With r²SCAN, we obtain for a Ga dangling bond (backed by three N) with added NH2 near the interface of HfO2 on GaN(0001) (at a depth of 0.7 Å in GaN, measured from interface 1 between its Ga face (0001) and HfO2) (remark: one site in one model; the site was built around H, so may be tight; a lower structure may be missing; the passivant also bonds to other atoms; its depth differs with its charge; not checked against measurements) a dissociation energy into the defect plus a free NH2 radical (positive if bound), charge 0 conserved of 4.25 eV, a binding energy of NH2 (positive for bound) referenced to the free NH2 radical, EF at the valence-band maximum of GaN of 2.06 eV, a binding energy of NH2 relative to the free radical (positive = bound), Fermi energy at the GaN gap centre of 3.25 eV and a NH2 dissociation energy to the free NH2 radical, Fermi level at the conduction-band edge of GaN of 4.25 eV.
With HSE06, we obtain for an As dangling bond (backed by one As, one Ga and one In) with added NH2 near the interface of Al2O3 on As-terminated In0.5Ga0.5As(001) (bottom As-terminated (001) In0.5Ga0.5As/Al2O3 interface #2, site 1.3 Å into In0.5Ga0.5As) (remark: one site in one model; the site was built around H, so may be tight; a lower structure may be missing; the passivant also bonds to other atoms; its depth differs with its charge; not checked against measurements) a dissociation energy into the defect plus a free NH2 radical (positive if bound), charge 0 conserved of 2.91 eV, a binding energy of NH2 (positive for bound) referenced to the free NH2 radical, EF at the valence-band maximum of In0.5Ga0.5As of 2.74 eV, a binding energy of NH2 relative to the free radical (positive = bound), Fermi energy at the In0.5Ga0.5As gap centre of 2.48 eV and a NH2 dissociation energy to the free NH2 radical, Fermi level at the conduction-band edge of In0.5Ga0.5As of 2.22 eV.
Calculations on NH2-containing Ge_3≡Ge dangling-bond site near the GeO2/Ge(001) interface (Ge side of interface 1, d = 0.8 Å) with HISS (remark: one site in one model; the site was built around H, so may be tight; a lower structure may be missing; not checked against measurements) yield a dissociation energy into the defect plus a free NH2 radical (positive if bound), charge 0 conserved of 2.77 eV, a ΔEb (positive if bound) relative to a free NH2 radical for EF = E_VBM(Ge) of 2.77 eV, an Eb relative to an isolated NH2 radical (positive if bound), EF at midgap of Ge of 2.62 eV and an energy to remove the bound NH2 as a free radical, with EF at the CBM of Ge of 2.15 eV.